crystal; space group; system; functional; result
rock-salt YSb; Fm-3m; (100) surface; r2SCAN+rVV10; γ_surf 0.75 J/m²
CeHfO4; I41/a; -; r2SCAN; net magnetic moment μ 0.00 μ_B/atom
(010) Sc2Rh3Ga9 surface; C2/c; -; r2SCAN; WF 3.84 eV
MgAl4GeN6; P21; -; HSE06; "calculated direct gap E_g^dir 4.77 eV; calculated band gap including spin-orbit coupling 4.77 eV"
Ti2SnO5; Cmcm; -; r2SCAN; heat of formation -2.66 eV atom⁻¹
LaZn3As3; P-3m1; (0001) surface; r2SCAN; WF 5.19 eV
Cs17Pr18AuS36; Amm2; -; HSEsol; heat of formation -1.98 eV atom⁻¹
CaTmAu2; Fm-3m; -; MS2; "volumetric mass density 11.40 g cm⁻³; N(E_F) 0.64 per eV per atom"